Computed values

According to DFT (r2SCAN), ordered AlP0.4Sb0.6 [No. 160] has a ΔHf of -0.37 eV per atom.
At the hybrid DFT (HSE06) level, Sn3HgSbAs [No. 11] shows a calculated bandgap of 0.00 eV.